Q: What does r²SCAN give for hexagonal NaSrAs [P6̄2m] (remark: without LO-TO splitting)?
A: The maximum zone-center phonon frequency (no LO-TO splitting) is 216 cm^-1.

Task: estimate the HSE06 result for CuBO₂ delafossite (remark: without LO-TO splitting).
Answer: maximum zone-center phonon frequency (no LO-TO splitting) 944 cm^-1

Task: estimate the r²SCAN result for rhombohedral Na₂Mg₃Cl₈ [R3̄m] (remark: without LO-TO splitting).
Answer: maximum zone-center phonon frequency (no LO-TO splitting) 337 cm^-1

Q: What does r²SCAN give for hexagonal KCuSe [P6₃/mmc] (remark: without LO-TO splitting)?
A: The maximum zone-center phonon frequency (no LO-TO splitting) is 189 cm^-1.